Computed values

When V$_{2}$Co$_{3}$Ni$_{3}$ (#47) is calculated with PET-OMat-S (machine-learned potential), the compression modulus is 215 GPa.
When B$_{4}$P$_{3}$As (#121) is calculated with PET-OMat-S (machine-learned potential), the compression modulus is 142 GPa.
We ran MACE-MPA-0 (machine-learned potential) on Ti$_{2}$Cr$_{2}$C$_{3}$ (#160) and found that its compression modulus is 204 GPa.
When Ag$_{2}$AuCu$_{5}$ (#74) is calculated with EAM (force field), the compression modulus is 117 GPa.
When HgZn$_{4}$Se$_{4}$Te (#160) is calculated with MACE-MPA-0+D3(BJ) (machine-learned potential), the compression modulus is 54 GPa.
We ran rev-vdW-DF2 on Ti$_{2}$N$_{2}$BrI (#25) and found that its compression modulus is 45 GPa.
When TiMo$_{2}$Si$_{3}$C$_{6}$ (#156) is calculated with PET-OMat-S (machine-learned potential), the compression modulus is 196 GPa.
We ran r²SCAN on Ag2CaSiSSe3 (Cm) and found that its compression modulus is 40 GPa.
We ran BEEF-vdW on TiMnCoSn (#216) and found that its compression modulus is 174 GPa.
We ran r²SCAN on SrCa$_{2}$YTe$_{4}$ (#10) and found that its compression modulus is 44 GPa.
When AlMo (C2/m) is calculated with HSE, the compression modulus is 185 GPa.
When ordered Ge$_{0.9}$Si$_{0.1}$ (#82) is calculated with GFN1-xTB (tight binding), the compression modulus is 68 GPa.
We ran PET-MAD-S 1.6 (machine-learned potential) on Cd$_{2}$HgZnTe$_{4}$ (#8) and found that its compression modulus is 40 GPa.
We ran PET-OMat-S (machine-learned potential) on Pd$_{2}$Li$_{13}$ (#2) and found that its compression modulus is 19 GPa.
When Nd$_{2}$Cu$_{2}$Cd (#71) is calculated with PET-OMat-S (machine-learned potential), the compression modulus is 60 GPa.
We ran r²SCAN on Mo$_{3}$Co$_{2}$Cu$_{3}$ (#155) (with the lattice vectors of Mo$_{3}$Rh$_{2}$Cu$_{3}$) and found that its compression modulus is 140 GPa.
When A15 Ta$_{3}$Au is calculated with r²SCAN, the compression modulus is 217 GPa.
When InAl$_{2}$ (#164) is calculated with PET-MAD-S 1.6 (machine-learned potential), the compression modulus is 66 GPa.
We ran MACE-MPA-0 (machine-learned potential) on Ca$_{2}$Li$_{4}$Zn$_{3}$Ga (#115) and found that its compression modulus is 28 GPa.
When BaCdIrZn6 (P3m1) is calculated with PET-OMat-S (machine-learned potential), the compression modulus is 55 GPa.
We ran GGA-PBEsol on MoGaO$_{4}$ (#65) and found that its compression modulus is 228 GPa.
When TiPtS2Se2 (P-3m1) is calculated with r2SCAN+rVV10, the compression modulus is 40 GPa.
When TiTe$_{3}$Se (#40) (with the lattice vectors of HfTe$_{3}$Se) is calculated with GGA-PBEsol, the compression modulus is 22 GPa.
We ran GFN1-xTB (tight binding) on W$_{3}$TaS$_{8}$ (#187) and found that its compression modulus is 62 GPa.